Formula; Case; Theory; Remark; Result
α-quartz SiO2(0001) with 9.7 F per nm²; etch step (*O)2SiF2 + ClF3(g) → (*O)SiF3 + *OClF2 (ClF3 breaking the Si-O back bond), 1.44 nm² surface cell; ωB97M-V//r2SCAN+rVV10 with a CCSD(T) cluster correction; not checked against measurements; binding energy of the reactant on the surface before reaction (negative if bound) -0.27 eV
otherwise Cl-covered Si(001)-2×1; reaction AlCl3(g) → AlCl2* + Cl* (dissociative adsorption) at the two atoms of one dimer (bare Si and bare Si), 2.36 nm² cell; rev-vdW-DF2//r2SCAN+rVV10; not checked against measurements; "reactant E_ad (negative for exothermic adsorption) -1.84 eV; reaction energy relative to the separated reactants -1.84 eV"